The band of the C-C stretch of CH bonded to two C (mixed with the bend of CH bonded to two C; the 2nd highest in wavenumber of 3 such; one mode per cell) at the reacting site after the step O-H* + SiPh(OMe)3 → O-SiPh(OMe)2* + MeOH on α-Al$_{2}$O$_{3}$(0001) (hydroxylated, bridging OH: 15.3 nm⁻²) (slab model with a cell area of 1.4 nm²) was studied in r2SCAN+rVV10 (remark: the product may have lower forms), where its mean length of the stretching bonds equals 1.399 Å, its Cartesian force constant between the bond's two atoms (along the bond) equals 30.7 eV/Å² and its share of the named motion in the band equals 80 %. The band of the Si-O stretch of OH bonded to Hf and Si (mixed with the torsion of OH bonded to Si; 2 modes per cell) at the reacting site before the step Hf-O-H* + Ti(OMe)4 → Hf-O-Ti(OMe)3* + MeOH (earlier: HfCl4 binds at O-H and loses Cl as HCl, then H2O replaces the grafted group's Cl with OH, releasing HCl (three times)) on α-cristobalite SiO2(101) with 4.9 single silanols per nm² (1.6 nm² cell) was studied in r2SCAN+rVV10, where its mean length of the stretching bonds equals 1.668 Å, its Cartesian force constant between the bond's two atoms (along the bond) equals 19.9 eV/Å² and its share of the named motion in the band equals 48 %. The band of the Ge-Si stretch of SiH bonded to two Cl and Ge (one mode per cell) at the reacting site after the step SiH2Cl2(g) → SiHCl2* + H* (at two bonded surface atoms (bare Ge and bare Ge)) on otherwise H-covered Si(110) (1.3 nm² cell) was studied in rev-vdW-DF2 (remark: the product may have lower forms), where its mean length of the stretching bonds equals 2.415 Å. The band of the Ru-O stretch of OH bonded to Hf and Ru (mixed with the bend of OH bonded to Hf and Ru; one mode per cell) at the reacting site after the step O-H* + Ru(EtCp)(dmpd) → O-Ru(EtCp)* + Hdmpd (dmpd = 2,4-dimethylpentadienyl) on hydroxylated monoclinic HfO2(-111), with 2.3 terminal OH and 2.3 bridging OH per nm² (1.3 nm² cell) was studied in rev-vdW-DF2 (remark: the product may have lower forms), where its mean length of the stretching bonds equals 2.095 Å. The band of the antisymmetric W-C stretch of C bonded to O and W (one mode per cell) at the reacting site after the step W(CO)6 → W(CO)5* + CO* on bare Ru(0001) (1.0 nm² cell) was studied in PBEsol (remark: the product may have lower forms), where its mean length of the stretching bonds equals 2.024 Å. The band of the symmetric N-C stretch of CH2 bonded to C and N (mixed with the N-Si stretch of SiH2 bonded to N and O; rock of CH3 bonded to C; the lower in wavenumber of 2 such; one mode per cell) at the reacting site before the step O-SiH2(NEt2)* + H2O → O-SiH2(OH)* + HNEt2 (earlier: SiH2(NEt2)2 binds at O-H and loses NEt2 as HNEt2) on a-InGaZnO$_{4}$ (6.9 OH/nm²) (slab model with a cell area of 1.2 nm²) was studied in r2SCAN+rVV10 (remark: one small patch, and a learned potential made the glass), where its mean length of the stretching bonds equals 1.472 Å, its Cartesian force constant between the bond's two atoms (along the bond) equals 17.3 eV/Å² and its share of the named motion in the band equals 38 %. The band of the symmetric N-C stretch of CH3 bonded to N (3 modes per cell) at the reacting site after the step N-H* + Hf(NMe2)4 → N-Hf(NMe2)3* + HNMe2 on AlN(10$\bar{1}$0) surface with each top-layer Al capped by one NH$_{2}$ and each top-layer N by one H (slab model with a cell area of 0.9 nm²) was studied in r2SCAN+rVV10 (remark: the product may have lower forms), where its mean length of the stretching bonds equals 1.448 Å. Within r2SCAN+rVV10, the band of the Si-C stretch of CH3 bonded to two Si (one mode per cell) at the reacting site after the step SiMe3(NMe2) → SiMe3* + NMe2* on pristine (0001) face of beta-Si$_{3}$N$_{4}$ (slab model with a cell area of 1.5 nm²) (remark: the product may have lower forms) is found to have a mean length of the stretching bonds of 1.917 Å and a Cartesian force constant between the bond's two atoms (along the bond) of 9.7 eV/Å².